r2SCAN gives IrTaTi4 [P4/mmm] a magnetic moment of 0.00 μB/atom.
r2SCAN predicts that Sc2TiPt3 [Immm] has a magnetic moment of 0.00 μB/atom.
r2SCAN predicts that RhNi2B [Pnma] has a magnetic moment of 0.23 μB/atom.
r2SCAN gives MoBa2O4 [I4/mmm] a magnetic moment of 0.00 μB/atom.
r2SCAN gives CdNi2Tb2 [Cmmm] (remark: 4f moments left out) a magnetic moment of 0.00 μB/atom.
r2SCAN+rVV10 gives PrKSe2 [R-3m] (remark: 4f moments left out) a magnetic moment of 0.00 μB/atom.
r2SCAN gives Cd31TiO16Te16 [C2] (remark: the magnetic order is undecided) a magnetic moment of 0.02 μB/atom.
HSE06 predicts that Mo2AuTmO8 [Pmmn] (remark: 4f moments left out) has a magnetic moment of 0.00 μB/atom.